{"formula": "diamond cubic Si", "case": "(Au_Si–Te_Si) defect complex, most stable geometry for each charge state", "xc": "HSE", "remark": "a charge isn't stable at this strain", "ε(0/-1) − E_VBM at -2% (001) biaxial strain, lowest-energy orientation [eV]": 0.903, "ε(0/-1) − E_VBM at +2% (001) biaxial strain, lowest-energy orientation [eV]": 0.845}